Simulation summary

Calculations on tetragonal Nb-Mn-Pt compound NbMn2Pt9 [P4/mmm, no. 123] with DFT-r2SCAN yield a logarithmic derivative of the magnetic moment with respect to volume of 0.38 and a bulk modulus under hydrostatic loading of 238 GPa.
Calculations on monoclinic ZrTi2NiPd3As4 [Pm, no. 6] with DFT-r2SCAN yield a N(EF) of 0.16 per eV per atom.
Calculations on triclinic C24H20FeN10O2 [P-1, no. 2] with r2SCAN+rVV10 yield a heat of formation of -0.04 eV per atom.
With r2SCAN+rVV10, we obtain for rhombohedral barium scandium uranium sulfide Ba3ScUS6 [R-3c, no. 167] a main component Vzz of the EFG tensor at Ba of 5.26 ×10²¹ V/m², a quadrupole asymmetry parameter for barium of 0.09, a Ba quadrupolar coupling magnitude of 30.0 MHz, a highest ν_NQR(Ba) of 15.0 MHz, a main component Vzz of the EFG tensor at Sc of -1.72 ×10²¹ V/m² and a quadrupole asymmetry parameter for scandium of 0.11.
With DFT-r2SCAN, we obtain for orthorhombic Ba-Zn-Ga compound Ba4ZnGa3 [Pmm2, no. 25] a Ga 4p electron count per atom (filled states) of 3.1 and a normalized first moment of the occupied Ga 4p projected density of states about EF of -1.62 eV.
Calculations on rhombohedral mercury zirconium sulfide HgZr4S8 [R-3m, no. 166] with r2SCAN+rVV10 yield a V/N of 28.6 Å3/atom.
With r2SCAN+U, we obtain for rhombohedral Hg2NiPoO6 [R-3, no. 148] a largest sphere-integrated spin magnetisation of 1.67 μ_B.
Calculations on SrCaLa2Co [P4/mmm] with DFT-r2SCAN yield a modulus of elasticity in shear of 16.8 GPa, an elastic modulus (E) of 42.6 GPa, a ν of 0.27, a theoretical density of 4.34 g/cm3, a bulk modulus under hydrostatic loading of 30.2 GPa and a universal anisotropy index (5G_V/GR + KV/KR − 6) of 0.15.